With optB88-vdW//rev-vdW-DF2, we obtain for CH3C(C)CHC(C)CH* + O* -> CH3C(C)CHC(C)C* + OH* on Ru (0001) (remark: the same calculation in rev-vdW-DF2 missed its lab check) an ETS − EIS, with the reactants adsorbed separately as the initial state of 1.82 eV.
Calculations on CH3N(C)CH2CCH2* + O* -> CH3N(C)CH2CCH* + OH* on Ni (111) with optB88-vdW//rev-vdW-DF2 (remark: the same calculation in rev-vdW-DF2 missed its lab check) yield an ETS − EIS, with the reactants adsorbed separately as the initial state of 0.93 eV.
Calculations on the elementary step Al(CH3)2Cl* + ScBr3* → Al(CH3)2BrCl* + ScBr2* on Al/Sc-terminated Al3Sc(111) with RPBE//rev-vdW-DF2 (remark: a lower path, on which other bonds change too, may exist; only an estimate, as no saddle converged) yield an ETS − EIS, with the reactants adsorbed separately as the initial state of 1.13 eV.
Calculations on the reaction TaI5* + SiI3* → TaI4* + SiI4* on Si-terminated TaSi2(10-12) with optB88-vdW//rev-vdW-DF2 (remark: the same calculation in rev-vdW-DF2 missed its lab check; close to its periodic image, so may depend on the cell's size; a lower path, on which other bonds change too, may exist; the barrier may be far too high, as the path may not begin at the reactant's lowest pose; further bonds break past the saddle) yield an ETS − EIS, with the reactants adsorbed separately as the initial state of 0.64 eV.
Calculations on the surface reaction Ni(TMEDA)Cl2(ads) + AlH3(ads) → Ni(TMEDA)Cl(ads) + AlH3Cl(ads) on NiAl(110) with Al/Ni termination (tmeda: tetramethylethylenediamine) with optB88-vdW//rev-vdW-DF2 (remark: the same calculation in rev-vdW-DF2 missed its lab check; the saddle has no imaginary mode on a rigid slab; further bonds break past the saddle) yield an ETS − EIS, with the reactants adsorbed separately as the initial state of 0.10 eV.
Calculations on the reaction TaBr5* + AlH3* → AlH3Br* + TaBr4* on the Al-terminated Al3Ta(110) surface with optB88-vdW//rev-vdW-DF2 (remark: the same calculation in rev-vdW-DF2 missed its lab check) yield an ETS − EIS, with the reactants adsorbed separately as the initial state of 0.90 eV.
With RPBE//rev-vdW-DF2, we obtain for the reaction CH2CH* + O* → CH2C* + OH* on Ir(211) an ETS − EIS, with the reactants adsorbed separately as the initial state of 2.00 eV.
With rev-vdW-DF2, we obtain for the reaction CH3CC* + O* → CH2CC* + OH* on Cu(111) (remark: this method missed its lab check) an ETS − EIS, with the reactants adsorbed separately as the initial state of 0.53 eV.
Calculations on Mo(acac)2* + O* → Mo(CH3C(O)CC(CH3)O)(acac)* + OH* on Mo(110) (acac: acetylacetonate) with r²SCAN+rVV10//rev-vdW-DF2 (remark: the same calculation in rev-vdW-DF2 missed its lab check; the barrier may be too low, as DFT didn't follow the whole path) yield an ETS − EIS, with the reactants adsorbed separately as the initial state of 1.71 eV.
With r²SCAN+rVV10//rev-vdW-DF2, we obtain for CH3CNC* + O* -> CH2CNC* + OH* on Rh (111) (remark: the same calculation in rev-vdW-DF2 missed its lab check; the slab's lower magnetic state isn't used) an ETS − EIS, with the reactants adsorbed separately as the initial state of 1.09 eV.
With r²SCAN+rVV10//rev-vdW-DF2, we obtain for H2O* + O* → 2 OH* on the Co/Si-terminated CoSi(100) surface (remark: the same calculation in rev-vdW-DF2 missed its lab check; the energy of spin polarization is rev-vdW-DF2's; a lower minimum lies just before the saddle; the slab's lower magnetic state isn't used) an ETS − EIS, with the reactants adsorbed separately as the initial state of 0.09 eV.
Calculations on the reaction Ti(N(CH3)2)2Cl* + AlH3Cl* → TiH(N(CH3)2)2Cl* + AlH2Cl* on Al-terminated Al3Ti(110) with optB88-vdW//rev-vdW-DF2 (remark: the same calculation in rev-vdW-DF2 missed its lab check) yield an ETS − EIS, with the reactants adsorbed separately as the initial state of 0.39 eV.
With RPBE//rev-vdW-DF2, we obtain for the reaction NbI* + H* → Nb* + HI* on Si-terminated NbSi2(10-12) (remark: the top lies below the separated reactants or products) an ETS − EIS, with the reactants adsorbed separately as the initial state of 2.41 eV.
With optB88-vdW//rev-vdW-DF2, we obtain for the H2O(a) + Cl(a) → HCl(a) + OH(a) step at the silicon-terminated (011) plane of IrSi (indexed with b < a < c) (remark: the same calculation in rev-vdW-DF2 missed its lab check; only an estimate, as no saddle converged; the top lies below the separated reactants or products) an ETS − EIS, with the reactants adsorbed separately as the initial state of 0.40 eV.
With rev-vdW-DF2, we obtain for the reaction AlH(CH3)2F* + TiF3* → Al(CH3)2F* + TiHF3* on Al-terminated γ-TiAl(110) (remark: this method missed its lab check; a lower minimum lies just before the saddle; the top lies below the separated reactants or products) an ETS − EIS, with the reactants adsorbed separately as the initial state of -0.30 eV.
With r²SCAN+rVV10//rev-vdW-DF2, we obtain for the reaction Co(Me-amd)* + H* → Co* + HMe-amd* on Co(0001) (HMe-amd: N,N'-dimethylacetamidine, Me-amd: N,N'-dimethylacetamidinate) (remark: the same calculation in rev-vdW-DF2 missed its lab check; the saddle is only one stage's, and another may be higher; DFT didn't follow the whole path) an ETS − EIS, with the reactants adsorbed separately as the initial state of 2.00 eV.
Calculations on WO2Cl2* + SiH3* → WO2Cl* + SiH3Cl* on W(110) with rev-vdW-DF2 (remark: this method missed its lab check; a pose with a barely broken bond is lower) yield an ETS − EIS, with the reactants adsorbed separately as the initial state of 1.12 eV.
Calculations on the reaction 2 NH2* → NH3* + NH* on Hf/N-terminated HfN(100) with rev-vdW-DF2 (remark: this method missed its lab check; the program warned about an electronic state; the top lies below the separated reactants or products) yield an ETS − EIS, with the reactants adsorbed separately as the initial state of 0.75 eV.
With optB88-vdW//rev-vdW-DF2, we obtain for the reaction Ni(Cp)* + H* → Ni* + CpH* on Ni/Si-terminated NiSi(111) (remark: the same calculation in rev-vdW-DF2 missed its lab check; the saddle is only one stage's, and another may be higher; DFT didn't follow the whole path) an ETS − EIS, with the reactants adsorbed separately as the initial state of 1.60 eV.
Calculations on the reaction Ta((CH3)3CNH)(NH)* + H* → Ta(NH)* + (CH3)3CNH2* on N-terminated ε-TaN(10-11) with r²SCAN+rVV10//rev-vdW-DF2 (remark: the same calculation in rev-vdW-DF2 missed its lab check; the saddle is only one stage's, and another may be higher; DFT didn't follow the whole path) yield an ETS − EIS, with the reactants adsorbed separately as the initial state of 3.00 eV.
With optB88-vdW//rev-vdW-DF2, we obtain for the reaction Si2H6* + F* → SiH3SiH2* + HF* on Si-terminated MnP-type RhSi(011) (axes b < a < c) (remark: the same calculation in rev-vdW-DF2 missed its lab check; the barrier may be far too high, as the path may not begin at the reactant's lowest pose; probably too high; only an estimate, as no saddle converged) an ETS − EIS, with the reactants adsorbed separately as the initial state of 1.07 eV.
Calculations on the reaction TiBr4* + Si* → TiBr3* + SiBr* on Si-terminated C54-TiSi2(111) with r²SCAN+rVV10//rev-vdW-DF2 (remark: the same calculation in rev-vdW-DF2 missed its lab check; the surface itself rearranges; the barrier may be too low, as DFT didn't follow the whole path) yield an ETS − EIS, with the reactants adsorbed separately as the initial state of 0.43 eV.
Calculations on the reaction SiH4* + F* → SiH3* + HF* on Mo/Si-terminated tetragonal MoSi2(110) with RPBE//rev-vdW-DF2 yield an ETS − EIS, with the reactants adsorbed separately as the initial state of 1.09 eV.
With optB88-vdW//rev-vdW-DF2, we obtain for Pt(CH3)* + O* -> Pt(CH2)* + OH* on Pt (111) (remark: the same calculation in rev-vdW-DF2 missed its lab check) an ETS − EIS, with the reactants adsorbed separately as the initial state of 1.55 eV.